DFT results

With r2SCAN, we obtain for SrAl2O7B2 [R32, No. 155] a vibrational frequency with the highest IR intensity of 1278 cm^-1, a maximum IR mode intensity of 4730 km/mol, a sum of infrared (IR) band intensities of 9001 km/mol and an ω_LO,max of 1408 cm^-1.
With r2SCAN, we obtain for V2ScYO8 [I-4m2, No. 119] (remark: signs depend on the cell's orientation) an ionic contribution to the Pockels coefficient r13 of 3.73 pm/V and an ionic contribution to the Pockels coefficient r51 of 1.28 pm/V.
Calculations on Zn3SeS2 [Cc, No. 9] with HSE06 yield an ε_∞ of 5.44, a refraction index of 2.33, a Δn of 0.002, a below-bandgap Fresnel reflectance of 0.160 and an electronic polarisability of 17.6 Å³ per formula unit.
Calculations on Ba3Sc2F12 [P4/mbm] with r2SCAN yield a one-dimensional rms displacement of Ba atoms at 298 K of 0.093 Å, a one-dimensional rms displacement of Sc atoms at 298 K of 0.083 Å and a one-dimensional rms displacement of F atoms at 298 K of 0.112 Å.